DFT results

r2SCAN+rVV10 with HSE06 band edges gives an Al atom occupying a Si lattice site in Cu2CdSiTe2Se2 (space group Fmm2) (Δμ at the growth limit of lowest defect ΔH_f) a defect formation energy at mid-gap of 0.25 eV.
r2SCAN with HSE06 band edges gives Mg on Sc's site in AgScSe2 (space group P-3m1) (in the growth that favours it most) a defect formation energy at mid-gap of -0.02 eV.
r2SCAN+rVV10 with HSE06 band edges gives a native Se interstitial in ordered CdTe0.75Se0.25 (space group Pmm2) (Δμ at the growth limit of lowest defect ΔH_f) a defect formation energy at mid-gap of 1.43 eV.
r2SCAN with HSE06 band edges predicts that Mg on Zn's site in Mg2ZnN2 (space group I4/mmm) (in equilibrium with the phases into which the crystal would decompose) (remark: further charges may be stable) has a defect formation energy at mid-gap of 1.39 eV.
r2SCAN+rVV10 with HSE06 band edges gives Mg on Zn's site in La2MgZnTe5 (space group Cmc21) (in the growth that favours it most) a defect formation energy at mid-gap of 0.21 eV.
r2SCAN with HSE06 band edges predicts that Cl on F's site in rutile MgF2 (space group P42/mnm) (in the growth that favours it most) has a defect formation energy at mid-gap of 1.31 eV.
r2SCAN+rVV10 with HSE06 band edges gives the H interstitial in Sn2(SO4)3 (space group P-1) (Δμ at the growth limit of lowest defect ΔH_f) (remark: further charges may be stable) a defect formation energy at mid-gap of 1.10 eV.
r2SCAN+rVV10 with HSE06 band edges predicts that a Se atom occupying a Te lattice site in BiGeTe3 (space group P-31m) (Δμ at the growth limit of lowest defect ΔH_f) has a defect formation energy at mid-gap of 0.01 eV.
r2SCAN with HSE06 band edges gives Si on B's site in Ca3B2N4 (space group Pnnm) (site 8h at 0.24 0.0 0.26, in the growth that favours it most) (remark: further charges may be stable) a defect formation energy at mid-gap of 1.95 eV.
r2SCAN with HSE06 band edges predicts that the H interstitial in Rh2O3(II) (Δμ at the growth limit of lowest defect ΔH_f) (remark: further charges may be stable) has a defect formation energy at mid-gap of 1.98 eV.
r2SCAN with HSE06 band edges predicts that a missing Th atom in ThNF (space group R-3m) (Δμ at the growth limit of lowest defect ΔH_f) has a defect formation energy at mid-gap of 4.99 eV.
r2SCAN with HSE06 band edges predicts that a S atom occupying a N lattice site in MgHfN2 (space group I41/amd) (Δμ at the growth limit of lowest defect ΔH_f) has a defect formation energy at mid-gap of 1.34 eV.
r2SCAN with HSE06 band edges gives a native S interstitial in In2S3 (space group R-3c) (Δμ at the growth limit of lowest defect ΔH_f) (remark: further charges may be stable) a defect formation energy at mid-gap of 1.00 eV.
r2SCAN with HSE06 band edges predicts that a Sn antisite on the Be site in BeSnAsP (space group I212121) (Δμ at the growth limit of lowest defect ΔH_f) (remark: further charges may be stable) has a defect formation energy at mid-gap of 1.39 eV.
r2SCAN+rVV10 with HSE06 band edges predicts that a N atom occupying an As lattice site in Ca4As3 (space group Pbam) (most favourable growth environment for this defect, position 8i, (x, y, z) = (0.16, 0.18, 0.23)) (remark: further charges may be stable) has a defect formation energy at mid-gap of 1.31 eV.
r2SCAN with HSE06 band edges gives an O atom occupying a F lattice site in SrZrF6 (space group Cmme) (8m site (0, 0.08, 0.15), most favorable growth conditions for the defect) a defect formation energy at mid-gap of 1.19 eV.
r2SCAN+rVV10 with HSE06 band edges predicts that a F atom occupying a Se lattice site in CuInGeSe4 (space group I-4) (Δμ at the growth limit of lowest defect ΔH_f) has a defect formation energy at mid-gap of 1.56 eV.
r2SCAN with HSE06 band edges predicts that an In antisite on the Ba site in Ba2InO3F (space group P4/nmm) (2c position, (x, y, z) = (0.25, 0.25, 0.38), growth chemical potentials minimizing the defect's E_form) (remark: further charges may be stable) has a defect formation energy at mid-gap of 0.80 eV.
r2SCAN+rVV10 with HSE06 band edges gives a missing Ag atom in BaLaAgSe2S (space group Cmcm) (Δμ at the growth limit of lowest defect ΔH_f) (remark: further charges may be stable) a defect formation energy at mid-gap of 0.27 eV.
r2SCAN+rVV10 with HSE06 band edges predicts that a Nb atom occupying a Mo lattice site in 2H-MoTe2 (space group P63/mmc) (Δμ at the growth limit of lowest defect ΔH_f) has a defect formation energy at mid-gap of -0.15 eV.
r2SCAN+rVV10 with HSE06 band edges gives a Ta antisite on the Ag site in Ag3TaS4 (space group P-43m) (Δμ at the growth limit of lowest defect ΔH_f) a defect formation energy at mid-gap of 3.55 eV.
r2SCAN with HSE06 band edges gives a F atom occupying an O lattice site in A-La2O3 (Wyckoff position 1a at (0, 0, 0), chemical potentials most favourable to the defect) (remark: further charges may be stable) a defect formation energy at mid-gap of -1.39 eV.
r2SCAN+rVV10 with HSE06 band edges predicts that a F atom occupying a Se lattice site in AgGa2AsSe2 (space group I-4m2) (Δμ at the growth limit of lowest defect ΔH_f) has a defect formation energy at mid-gap of 1.62 eV.
r2SCAN+rVV10 with HSE06 band edges gives Br on Te's site in BaCaTe4 (space group P4/nbm) (in the growth that favours it most) a defect formation energy at mid-gap of 0.90 eV.